Simulation summary

[r2SCAN + T-matrix and Boltzmann transport] zinc-blende InP [F-43m], interstitial Si, charge +2, no free-carrier scattering, 1e20 defects/cm³ (remark: this method missed its lab check on dopants that give free carriers; the defect's scattering is probably a little low): avg. phonon-defect scattering rate (ΔIFC only, f = 0.5 THz) = 0.010 ns⁻¹, avg. phonon-defect scattering rate (ΔIFC only, f = 1 THz) = 0.58 ns⁻¹, avg. phonon-defect scattering rate (ΔIFC only, f = 1.5 THz) = 17 ns⁻¹, avg. phonon-defect scattering rate (ΔIFC only, f = 2 THz) = 72 ns⁻¹, avg. phonon-defect scattering rate (ΔIFC only, f = 3 THz) = 130 ns⁻¹
[rev-vdW-DF2//r2SCAN+rVV10] pristine (100) surface of TiN, reaction [C5H7O2]* + MoCp2H2 → H* + [C5H7O2]MoH(C5H5)2* (MoCp2H2 = bis(cyclopentadienyl)dihydridomolybdenum) at a full inhibitor layer of acetylacetone (enol) (bound by Hacac → C5H7O2* + ½ H2; 3.4 per nm²), less one molecule per cell,, simulation cell cross-section 1.78 nm² (remark: not checked against measurements; a spectator ligand has slipped on or left its metal): reaction energy from the separated reactants to the adsorbed products = 2.64 eV
[harmonic transition-state theory on r2SCAN+rVV10//rev-vdW-DF2] reaction Hf(N(CH3)2)3(NH2)* → Hf(N(CH3)2)3* + NH2* on Hf/N-terminated HfN(100) (remark: the same calculation in rev-vdW-DF2 missed its lab check on barriers): base-10 logarithm of the forward reaction rate constant in s⁻¹ at 200 °C = 0.9, base-10 logarithm of the forward reaction rate constant in s⁻¹ at 300 °C = 3.2, base-10 logarithm of the forward reaction rate constant in s⁻¹ at 400 °C = 4.7
[PBE0-D3(BJ)//ωB97X-D3(BJ)] gas-phase dissociative electron attachment e⁻ + IrCp(cod) → Ir(cod)⁻ + Cp, cod: 1,5-cyclooctadiene (remark: not checked against measurements): thermochemical threshold at 0 K = 4.50 eV
[RPBE//r2SCAN+rVV10] Br-covered Si(100) at 5.1 Br atoms/nm², starting from the clean p(2×2) buckled-dimer surface, removal of one surface atom as SiBr2(g), 1.18 nm^2 surface supercell (remark: not checked against measurements; an upper bound): E_rem, lowest value among the sites found, any ligands sourced from the surface = 3.88 eV
[scalar-relativistic r2SCAN] an isolated pair of neutral Hf and W atoms, lowest electronic state found, the interaction energy over the bare nuclei's repulsion (remark: not checked against measurements): screening function at an interatomic distance of 0.9 Å = 0.00510, screening function at an interatomic distance of 1 Å = 0.00333
[transition-state theory on r2SCAN+rVV10] Cu2O(100) with 5.6 bridging OH per nm² (a model of copper's native oxide), reaction [C4H9S]* + MoCl5 → Cl* + [C4H9S]MoCl4 at a full inhibitor layer of butanethiol (bound by BuSH + OH* → C4H9S* + H2O; 5.6 per nm²), less one molecule per cell,, 1.43 nm² cell, gas at 10 Pa (remark: not checked against measurements; from a constrained structure, not a true saddle; the products lie above the transition state; with estimated vibrations): log10 of the site-normalised net rate (s⁻¹) at 250 °C, parallel reactions not considered = 1.4, log10 of the site-normalised net rate (s⁻¹) at 400 °C, parallel reactions not considered = 2.6, log10 of the site-normalised net rate (s⁻¹) at 550 °C, parallel reactions not considered = 1.9
[rev-vdW-DF2] SiI2N(CH3)2* on the Si-terminated hexagonal MoSi2(10-11) surface (remark: this method missed its lab check): formation energy referenced to gas-phase CH4, NH3, SiH4, HI and H2 = -1.59 eV
[PBE0-D3(BJ)//ωB97X-D3(BJ)] gaseous Ni(NMe2), name: (dimethylamido)nickel (remark: not checked against measurements; a ground state's spin is unsure): EA (adiabatic) = 0.88 eV, vertical detachment energy (VDE) of the anion = 0.97 eV
[PBEsol on HSE06 geometries] 4H-SiC with SiO2 films on its polar faces, interstitial C (charge 0; spin moment 2 μB; 4.2 Å into the 4H-SiC from the interface at the Si face (0001) of 4H-SiC; nearest its centre are C at 0.0 Å, C at 1.4 Å and Si at 1.8 Å) in a stack (remark: atoms' shifts narrowly missed their lab check; one small model of the interface): defect-induced C 1s core-level binding energy shift (initial-state approximation, mean of 2 atoms at 3.0 Å from the defect centre) = -0.02 eV, defect-induced C 1s core-level binding energy shift (initial-state approximation, mean of 2 atoms at 3.1 Å from the defect centre) = 0.19 eV, defect-induced initial-state ΔEB(Si 2p) for one atom at a distance of 3.1 Å from the defect center = 0.00 eV, defect-induced initial-state ΔEB(Si 2p) for one atom at a distance of 3.2 Å from the defect center = -0.04 eV, defect-induced initial-state ΔEB(C 1s) for one atom at a distance of 3.2 Å from the defect center = 0.22 eV, defect-induced initial-state ΔEB(Si 2p) for one atom at a distance of 3.4 Å from the defect center = 0.06 eV
[r2SCAN+rVV10//rev-vdW-DF2] fragmentation of a C6 chain adsorbed on Si-terminated NiSi2(111) into surface-bound CCCC and C2, chain-C6: a chain of bare carbon atoms (remark: the same calculation in rev-vdW-DF2 missed its lab check; the surface itself rearranges): forward activation barrier from the adsorbed reactant = 1.81 eV
[HSE06] beta-Si3N4 [P63/m], B on Si's site next to Si on N's site, in its lowest form at each charge (remark: not checked against measurements): (2+/+) level relative to the valence band maximum = 1.52 eV, pressure coefficient of ε(+2/+1) − EV = 10 meV/GPa, pressure derivative of the (+2/+1) level depth below the conduction-band minimum = 3 meV/GPa
[rev-vdW-DF2] SiClN(C(CH3)(NCH3))(CH3)* → SiN(C(CH3)(NCH3))(CH3)* + Cl* on the Co/Si-terminated CoSi(100) surface (remark: this method missed its lab check): forward activation barrier from the adsorbed reactant = 0.26 eV
[rev-vdW-DF2] the reaction MoCl5* → MoCl4* + Cl* on Mo(110) precovered with 10.7 H per nm², 1.12 nm² cell (remark: this method missed its lab check on clean surfaces' barriers; the layer rearranges into a higher form than its reference, and a lower one may exist; an adsorbed state may be short-lived; it may split as it lands; a ligand has nearly left the adsorbed molecule; the saddle has no imaginary mode on a rigid slab): forward activation barrier from the adsorbed reactant = 0.03 eV
[B2GP-PLYP-D3(BJ)//ωB97X-D3(BJ)] electron-impact fragmentation of WCl5(NCO) gas into the cation WCl4(NCO)⁺ and the atomic anion Cl⁻ (remark: not checked against measurements): thermochemical threshold at 0 K = 7.03 eV
[r2SCAN+rVV10] CHF3 adsorbed on hydroxylated wurtzite ZnO(10-10), with 3.0 terminal OH, 3.0 bridging OH and 3.0 H2O per nm², adsorbed as the whole molecule, 0.75 per square nanometre (remark: not checked against measurements): adsorption energy (negative if bound) = -0.36 eV